First-principles data

Task: estimate the PBE result for Li$_3$Al$_2$ (R$\bar{3}$m, #166) (+1.2% biaxial strain in the (11-20) plane).
Answer: DOS near E$_F$ (about ±0.2 eV) 0.198 states/eV per atom, strain energy 1.255 meV per atom and avg. in-plane stress (+ = tension) 1.172 GPa

Task: estimate the PBE+D3(BJ) result for SbGaSe$_2$Te (C2/m, #12) (+2% biaxial strain in the (100) plane).
Answer: DOS near E$_F$ (about ±0.2 eV) 0.286 states/eV per atom and avg. in-plane stress (+ = tension) 1.420 GPa

Q: What does revPBE give for PdPtTe$_2$ (P$\bar{3}$m1, #164) (at 2 GPa)?
A: The DOS near E$_F$ (about ±0.2 eV) is 0.534 states/eV per atom.

Task: estimate the PBEsol result for A15 V3Si (Pm-3n) (+1.5% biaxial strain in the (001) plane, other dimensions held) (remark: doubtful: the average over energy may be far from the value at the Fermi level itself, and can even change the other way).
Answer: DOS near E$_F$ (about ±0.2 eV) 1.480 states/eV per atom